DFT results

Hg2TiO4 (space group P4322) by HSE06 → formation energy -1.42 eV/atom
ScMoB4 (space group Immm) by r²SCAN → formation energy -0.74 eV/atom
NaGe3P3 (space group Pmc21) by r²SCAN → formation energy -0.22 eV/atom
Al8SiO14 (space group Pmc21) by r²SCAN → formation energy -3.17 eV/atom
Ag2SiSe3 (space group P21/c) by r²SCAN → formation energy -0.34 eV/atom
Mo4O11 (space group Pnma) by HSE06 → formation energy -1.92 eV/atom; vs measured: Mo4O11 (phase not stated): formation enthalpy -2807 kJ/mol
Li3La2Ni2 (space group Cmmm) by r²SCAN → formation energy -0.13 eV/atom
inverse spinel MgIn2O4 (space group P4122) by r²SCAN → formation energy -2.15 eV/atom